First-principles data

Formula, Symmetry, Functional, Result
rhombohedral BaSr2Au9, "R-3m, #166", r²SCAN, resistivity times mean free path along worst axis 21.1 ×10⁻¹⁶ Ω m²
orthorhombic Ag3AuF8, "C222, #21", r²SCAN, resistivity times mean free path along worst axis 254 ×10⁻¹⁶ Ω m²
orthorhombic TiNbCo, "Cmcm, #63", r²SCAN, resistivity times mean free path along worst axis 23.2 ×10⁻¹⁶ Ω m²; spin polarisation of current -20 %
ScPd6Cu5, Cmmm, r²SCAN, resistivity times mean free path along worst axis 20.2 ×10⁻¹⁶ Ω m²
orthorhombic Mg2Ag7ZnSb2, "Cmmm, #65", r²SCAN, resistivity times mean free path along worst axis 19.4 ×10⁻¹⁶ Ω m²
monoclinic Y2HfZrP4, "P2/m, #10", r²SCAN, resistivity times mean free path along worst axis 16.0 ×10⁻¹⁶ Ω m²
monoclinic KAu3Si2, "C2/m, #12", r²SCAN, resistivity times mean free path along worst axis 125 ×10⁻¹⁶ Ω m²
monoclinic Ba2InGe3, "Cm, #8", r²SCAN, resistivity times mean free path along worst axis 34.1 ×10⁻¹⁶ Ω m²